- lead diiodide (Fd-3m): a fit to the RPA's screening (on r2SCAN's bands) screening parameter μ 1.11 Å⁻¹
- antiperovskite Ca3SbN: a fit to the RPA's screening (on r2SCAN's bands) screening parameter μ 1.23 Å⁻¹
- PbBrCl3 (C2/m): a fit to the RPA's screening (on r2SCAN's bands) screening parameter μ 1.19 Å⁻¹
- ZnBe(SeCN)4 (I-4): a fit to the RPA's screening (on r2SCAN's bands) screening parameter μ 1.20 Å⁻¹